According to r²SCAN, orthorhombic Gd4O5 (Iba2) has a magnetic moment per atom of 0.00 μB/atom.
According to PBEsol+DMFT at 600 K with no U on the anions and a fixed double counting, NiPd2Se (Cmcm) (double counting: fixed, bands: pbesol, kelvin: 600) has a magnetic-ion character at the poorer band edge in DMFT, set to 0 if gapless or if a wide band determines the gap of 0.00 %.
At the r2SCAN+U level, monoclinic Ni2SiO5 (P21/c) shows a magnetic moment per atom of 0.25 μB/atom.
According to r2SCAN+rVV10, monoclinic BiSb (C2/m) has a V/N of 33.6 Å³ per atom.